Computed values

H-saturated 4H-SiC(0001), neutral S atom on C's site, lateral cell area of 0.98 nm²; r²SCAN+rVV10; mean S–host bond length with S one atomic layer below the topmost layer 2.30 Å; mean length of the S atom's bonds to the host (in the fourth atomic layer) 2.25 Å; mean bond length ⟨d(S–host)⟩ for S at a site in the 6th atomic layer 2.24 Å